Computed values

PBEsol gives BiScO4 (P2/c) a wavenumber of the lowest-lying optical phonon at the Brillouin zone centre (negative if imaginary) of 111.4 1/cm. PET-OMat-S (machine-learned potential) gives HfNb2VN4 (P3m1) a wavenumber of the lowest-lying optical phonon at the Brillouin zone centre (negative if imaginary) of 88.90 1/cm. PBEsol gives Fe2CoNi (Pmmm) a wavenumber of the lowest-lying optical phonon at the Brillouin zone centre (negative if imaginary) of 135.7 1/cm. SevenNet-0 (machine-learned potential) gives In2Ca4O (I41/amd) (remark: doubtful: it relaxed to a cell whose proportions differ from the given one's by over 8%) a wavenumber of the lowest-lying optical phonon at the Brillouin zone centre (negative if imaginary) of 41.51 1/cm. PET-MAD-S 1.6 (machine-learned potential) predicts that In2IrBa (R3m) has a wavenumber of the lowest-lying optical phonon at the Brillouin zone centre (negative if imaginary) of 69.05 1/cm. PBEsol predicts that Cd2SPo (I-42d) has a wavenumber of the lowest-lying optical phonon at the Brillouin zone centre (negative if imaginary) of 30.22 1/cm. MACE-MPA-0 (machine-learned potential) predicts that CuAg2Mg (Fm-3m) has a wavenumber of the lowest-lying optical phonon at the Brillouin zone centre (negative if imaginary) of 99.92 1/cm. MACE-MPA-0 (machine-learned potential) predicts that AlMoHf6 (I4/mmm) has a wavenumber of the lowest-lying optical phonon at the Brillouin zone centre (negative if imaginary) of 66.64 1/cm. PET-OMat-S (machine-learned potential) predicts that Sc4RuZnGa2 (R-3m) has a wavenumber of the lowest-lying optical phonon at the Brillouin zone centre (negative if imaginary) of 96.03 1/cm. MEAM (force field) predicts that Cr3Co (Cmcm) has a wavenumber of the lowest-lying optical phonon at the Brillouin zone centre (negative if imaginary) of 90.07 1/cm. PBEsol predicts that Nb8Pt (I4/mmm) has a wavenumber of the lowest-lying optical phonon at the Brillouin zone centre (negative if imaginary) of 103.0 1/cm. SevenNet-l3i5 (machine-learned potential) predicts that VWMoRu (F-43m) has a wavenumber of the lowest-lying optical phonon at the Brillouin zone centre (negative if imaginary) of 34.78 1/cm. PBEsol predicts that HfPdCuSi2 (I-4m2) has a wavenumber of the lowest-lying optical phonon at the Brillouin zone centre (negative if imaginary) of 105.9 1/cm. PET-MAD-S 1.6 (machine-learned potential) predicts that Ta3WRu2 (P4/mmm) has a wavenumber of the lowest-lying optical phonon at the Brillouin zone centre (negative if imaginary) of 75.01 1/cm. PBEsol predicts that GaIrFeHf (F-43m) has a wavenumber of the lowest-lying optical phonon at the Brillouin zone centre (negative if imaginary) of 181.4 1/cm. PBEsol gives LaRhAsF (P4/nmm) a wavenumber of the lowest-lying optical phonon at the Brillouin zone centre (negative if imaginary) of 86.93 1/cm. PBEsol predicts that Pt2AgB (P21/m) (remark: doubtful: it relaxed to a cell whose proportions differ from the given one's by over 8%) has a wavenumber of the lowest-lying optical phonon at the Brillouin zone centre (negative if imaginary) of 60.58 1/cm. PET-MAD-S 1.6 (machine-learned potential) gives Ga2InPtLa (P4/nmm) a wavenumber of the lowest-lying optical phonon at the Brillouin zone centre (negative if imaginary) of 39.75 1/cm. PET-OMAD-S (machine-learned potential) gives WTaN (P3m1) a wavenumber of the lowest-lying optical phonon at the Brillouin zone centre (negative if imaginary) of 79.02 1/cm. MACE-MPA-0 (machine-learned potential) predicts that NiHf2AsP (P63/mmc) has a wavenumber of the lowest-lying optical phonon at the Brillouin zone centre (negative if imaginary) of 66.43 1/cm. PBEsol predicts that Al2V2O7 (C2/c) has a wavenumber of the lowest-lying optical phonon at the Brillouin zone centre (negative if imaginary) of 67.34 1/cm. PET-OMat-S (machine-learned potential) predicts that HfScMg (P4/nmm) has a wavenumber of the lowest-lying optical phonon at the Brillouin zone centre (negative if imaginary) of 60.78 1/cm. PET-OMat-S (machine-learned potential) gives Fe6AlSi5 (Immm) a wavenumber of the lowest-lying optical phonon at the Brillouin zone centre (negative if imaginary) of 179.1 1/cm. SevenNet-l3i5 (machine-learned potential) predicts that Ba2MgSeO6 (Fm-3m) has a wavenumber of the lowest-lying optical phonon at the Brillouin zone centre (negative if imaginary) of 129.7 1/cm.